Calculated properties

1. Sr2Bi2O7 [Imma]: r²SCAN magnetization M 0.00 μB/atom
2. Cs2RuIr7Te16 (10-1) surface [Pm], slab: large: RPBE energy of adsorption of OH (GGA-RPBE) 0.44 eV, energy of adsorption of OOH (GGA-RPBE) 3.37 eV, RPBE adsorption energy difference (OH minus OOH) -2.93 eV